Computed values

With rev-vdW-DF2, we obtain for H2O* → OH* + H* on Mo(110) already carrying 6.2 × 10¹⁴ I adatoms/cm² (A = 1.12 nm²) a breaking O-H bond distance at the TS of 1.22 Å, a magnitude of the imaginary frequency at the transition state in the rigid-slab approximation of 1303 1/cm, a net adsorbate charge at the transition state from Bader analysis of -0.38 e and a ZPE correction to the forward barrier of -0.18 eV.